First-principles data

## zirconium nitride fluoride (ZrNF) in P2₁/c, monoclinic
the RPA on formation and cohesion (on r2SCAN's orbitals) results
cohesive energy by the RPA: 6.46 eV per atom